Task: estimate the r²SCAN result for CaReF6 [R-3m].
Answer: net magnetic moment 0.38 μB per atom

Task: estimate the vdW-DF-C09 result for HfSn$_2$PtS$_8$ [P3m1, trigonal] (+2.4% (0001) biaxial strain).
Answer: calculated smallest direct gap 1.381 eV

Q: What does SevenNet-l3i5 (machine-learned potential) give for In$_5$GaN$_3$Sb$_3$ [Pmm2, orthorhombic] (remark: without LO-TO splitting)?
A: The highest zone-center phonon frequency is 388 cm⁻¹.

Task: estimate the PET-MAD-S 1.6 (machine-learned potential) result for Ba2WAlO6 [Fm-3m].
Answer: shear modulus (Hill average) 105.7 GPa, Young's modulus (Hill average) 264.8 GPa, elastic constant C11 284.4 GPa, elastic constant C12 125.0 GPa, elastic constant C44 127.7 GPa and Poisson's ratio (Hill average) 0.252

Q: What does HSE06 give for Y$_2$Cr$_2$C$_3$ [C2/m, monoclinic] (+1% (001) biaxial strain)?
A: The density of states within about 0.2 eV of the Fermi level is 0.367 states/eV per atom, the energy relative to the unstrained cell is 2.517 meV/atom and the mean in-plane stress, positive in tension is 3.067 GPa.

Q: What does HSE06 give for Sr$_2$IrGa$_2$ [C2/m, monoclinic]?
A: The density of states within about 0.2 eV of the Fermi level is 0.506 states/eV per atom.

Q: What does GGA-PBEsol give for BaAu$_3$Cu$_2$ [P6/mmm, hexagonal]?
A: The volume is 19.2 Å³ per atom.

Q: What does SOGGA give for Fe7TlN2 [P4/mmm]?
A: The net magnetic moment is 1.24 μB per atom.